Simulation summary

Calculations on the (11-20) face of InGa$_2$AlSb$_4$ in R3m (d$_{slab}$ = 8.8 Å) with r²SCAN+rVV10 yield an ionization potential (IP) of 4.9 eV.
Calculations on AuInSn$_2$ in P-6m2 with r2SCAN meta-GGA yield an electronic density of states near the Fermi level (within about 0.4 eV) of 0.428 states/eV per atom.
With DFT (PBEsol), we obtain for the (10-10) face of CoCu in P6$_3$/mmc (d$_{slab}$ = 8.6 Å) a magnetic moment per atom of 0.8 Bohr magnetons per atom.
Calculations on Mg5S4Te in I-4m2 with HSE06 hybrid DFT yield a calculated band-gap energy of 2.6 eV.
With DFT-LDA, we obtain for a neutral Ge-on-Te antisite (next to 6 Ge) in Sc2Ge2Te5 in P-3m1 (36-atom cell) a calculated max. energy gap near E$_F$ of 0.337 eV and a calculated energy of the lowest unoccupied state relative to the highest occupied state of 0.000 eV.
With RPBE, we obtain for the (010) face of NbVO$_5$ in Cm (d$_{slab}$ = 7.4 Å) an E$_{vac}$ − E$_{CBM}$ of 4.7 eV.
Calculations on ordered Sn$_{0.5}$Ge$_{0.5}$ in P3m1 with DFT (PBEsol) yield an electronic density of states near the Fermi level (within about 0.2 eV) of 0.148 states/eV per atom.
With optB88-vdW, we obtain for the (110) face of AgCuIn$_4$ in Cmme (d$_{slab}$ = 7.0 Å) (remark: doubtful: it includes the strain energy of another functional's geometry) a specific surface energy of 0.5 J/m^2.
With DFT (PBE), we obtain for the (11-20) face of SnSi$_4$C$_3$Ge$_2$ in R3m (d$_{slab}$ = 7.0 Å) a specific surface energy of 0.8 J/m^2.
Calculations on a neutral Se-on-Mo antisite in WMoSe3Te in P3m1 (24-atom cell, from the pure elements) with r²SCAN+rVV10 (remark: doubtful: it includes the strain energy of another functional's geometry) yield a formation energy E$_f$ of 5.1 eV.
With DFT (PBE), we obtain for a neutral W vacancy (site 1 of 3) in TaW3N4 in C2 (24-atom cell) an average outward relaxation of the first-neighbor shell around the defect of 0.064 angstrom and a largest displacement of a host atom of 0.119 angstrom.
Calculations on the (11-20) face of ordered Sc$_{0.5}$Al$_{0.5}$N in P3m1 (d$_{slab}$ = 10.0 Å) with DFT (PBE) yield a mean NN distance of 1.914 angstrom, a vertical distance between the film's topmost and bottommost nuclei of 8.613 angstrom and a smallest interatomic separation of 1.818 angstrom.